ordered RbNaSnSbBr₀.₅Cl₀.₅ [P3̄m1]; HSE06+D3; calculated minimum vertical gap between the valence and conduction bands: 1.73 eV; energy relative to competing phases: 22 meV atom⁻¹
Zn₅Be₄Fe₃Si₆O₂₄ [P1]; r²SCAN+U, at 300 K with vibrations; V(300 K) from r2SCAN+U including phonons: 11.24 A^3/atom
sodium tin bromide [R3c], (112̄6) slab; r²SCAN+rVV10; surface energy: 0.21 J/m^2
MgCo [Fd3̄m], (331) slab; r2SCAN; surface energy: 1.36 J/m^2
chalcopyrite Ga₀.₅Al₀.₅As [I4̄2d], temperature: 300; r2SCAN; lattice contribution to the c-axis thermal conductivity at 300 K from Boltzmann transport theory at the r2SCAN level: 40.24 W/m-K; r2SCAN isotope effect P = (κ_pure − κ_nat)/κ_nat on the lattice thermal conductivity at 300 K: 1.4 % [observed: Ga0.5Al0.5As (alloy, F-43m): thermal conductivity 11 W/(m K) (alloy)]
LN-type zinc metastannate, temperature: 300, bands: hse06, carriers: electrons, doping: 19; r²SCAN's bands fitted to HSE06's (with spin-orbit coupling); HSE06 band gap of the underlying bands, including spin–orbit coupling: 3.19 eV
Mg₃TaON₃ [R3m]; r2SCAN; max. k_t²: 32.5 %; maximum longitudinal piezoelectric strain coefficient: 49.6 pC/N; e33,max: 6.45 C m⁻²; largest thin-film transverse piezoelectric coefficient e31,f: 7.76 C m⁻²; maximum piezoelectric voltage constant g33: 70.1 mV m/N; largest ratio of the squared effective piezoelectric coefficient e31,f to the absolute permittivity: 82.7 GPa
AgGaTe2 [R3m]; HSE06+D3; calculated VBM–CBM gap: 0.00 eV [observed: AgGaTe2 (chalcopyrite, I-42d): band gap 1.32 eV (298 K, direct)]
MgNi₃B₂ [P6/mmm]; r2SCAN; shear modulus: 97 GPa; E: 251 GPa
Mg₄NbRh₅ [P4/m]; r2SCAN; heat of formation: -0.60 eV per atom
Re₈RuOs [Pm]; r2SCAN; shear modulus: 202 GPa; E: 515 GPa
LiGaGe₂Si₅As₂ [P31m]; r²SCAN+rVV10; heat of formation: -0.16 eV per atom